PBE+D3(BJ) predicts that a sheet of In2Sb2Se3Te3 in Cm (2 layers) has a calculated band gap of 0.00 eV.
PW91 gives the (110) surface of Ba2AgSb in Fm-3m (5.8 Å film) (remark: doubtful) a work function of 2.63 eV.